DFT results

With transition-state theory on RPBE//r2SCAN+rVV10, we obtain for the reaction O-SiMe3* + NH2 → O-SiMe2(CH2)* + NH3 (hydrogen abstraction by a radical; following O-H* + SiMe3(NMe2) → O-SiMe3* + HNMe2; the grafted Si is bonded to one O of the surface) on low-cristobalite SiO2(101) with 4.9 single silanol groups per square nanometre (1.63 nm² surface cell) (remark: not checked against measurements; depends on whether the radical takes a hydrogen bond) a log10 of the gas-surface reaction rate in s⁻¹ per free site at a reactant gas pressure of 1 Torr and 100 °C of 0.1, a log10 of the gas-surface reaction rate in s⁻¹ per free site at a reactant gas pressure of 1 Torr and 200 °C of 0.8, a log10 of the gas-surface reaction rate in s⁻¹ per free site at a reactant gas pressure of 1 Torr and 300 °C of 1.2 and a log10 of the gas-surface reaction rate in s⁻¹ per free site at a reactant gas pressure of 1 Torr and 400 °C of 1.6.
Calculations on the etch step (*Si)3SiF + CF2(g) → (*Si)2SiF-CF2-*Si (CF2 inserting into the Si-Si back bond) on Si(111), with one F on each top Si atom (1.15 nm² cell) with transition-state theory on RPBE//r2SCAN+rVV10 (remark: r2SCAN+rVV10 missed its lab check on barriers) yield a log10 of the rate of passing over the activation barrier in s⁻¹ per available site, gas reactant at 1 Torr, 25 °C of -11.1, a log10 of the rate of passing over the activation barrier in s⁻¹ per available site, gas reactant at 1 Torr, 250 °C of -5.9 and a log10 of the rate of passing over the activation barrier in s⁻¹ per available site, gas reactant at 1 Torr, 600 °C of -2.9.